First-principles data

r²SCAN with semicore states gives an O atom (bonded to 1 In, 1 Ga and 1 Zn at 1.82 to 2.17 Å) in amorphous InGaZnO_x (In/Ga/Zn molar ratio 2/2/1) (defect-free, quenched sample 6) (remark: such values missed their lab check; a learned potential made the glass) a ¹⁷O quadrupole coupling constant (C_Q) of 4.51 MHz.
r²SCAN with semicore states gives an O atom (bonded to 1 In, 1 Ga and 1 Zn at 1.83 to 2.15 Å) in amorphous InGaZnO_x (In/Ga/Zn molar ratio 2/1/2) (defect-free, quenched sample 2) (remark: such values missed their lab check; a learned potential made the glass) a ¹⁷O quadrupole coupling constant (C_Q) of 5.01 MHz.
HSE06 on r²SCAN geometries predicts that an O atom (neighbours Ga at 1.87 Å (which has 4 O), In at 2.16 Å (5 O), Zn at 2.26 Å (5 O), In at 2.34 Å (5 O); 2.39 Å from the defect) at an O vacancy (charge +2; the missing O was bonded to 3 In and 1 Zn; nearest metals Zn at 1.7 Å, In at 2.2 Å, In at 2.3 Å, Ga at 3.1 Å and Ga at 3.3 Å) in a-InGaZnO4 (remark: such values missed their lab check; a learned potential made the glass; includes a lasting rearrangement of the glass) has a ¹⁷O quadrupole coupling constant (C_Q) of -3.47 MHz and a ηQ of 0.38.
LAK on r²SCAN geometries gives an O atom (bonded to 3 Ga; 3.02 Å from the defect) at interstitial H (charge -1; as H on metal; nearest metals Ga at 1.5 Å, Ga at 2.7 Å, Ga at 2.9 Å, Ga at 3.1 Å and Ga at 3.4 Å) in amorphous Ga2O3 (remark: such values missed their lab check; a learned potential made the glass; usually not the lowest form at this charge) a ¹⁷O quadrupole coupling constant (C_Q) of 4.81 MHz.